Computed values

Within optPBE-vdW, ordered Rb0.5K0.5AgSe (P-3m1, #164) (remark: doubtful: the gap is so narrow that the bands may be crossed or inverted) is found to have a calculated direct band gap of 0.128 eV.